{"compound": "trigonal MoTeSe", "space_group": "No. 164", "method": "r2SCAN+D4", "shear modulus of elasticity [GPa]": 30, "E-modulus [GPa]": 72}
{"compound": "trigonal vanadium carbide V2C", "space_group": "No. 164", "method": "r2SCAN+D4", "shear modulus of elasticity [GPa]": 97, "E-modulus [GPa]": 257}
{"compound": "Y3As2Te", "space_group": "Immm", "method": "r2SCAN+rVV10", "shear modulus of elasticity [GPa]": 51, "E-modulus [GPa]": 127}
{"compound": "rhombohedral Al2TeSe", "space_group": "No. 160", "method": "r2SCAN+rVV10", "shear modulus of elasticity [GPa]": 17, "E-modulus [GPa]": 42}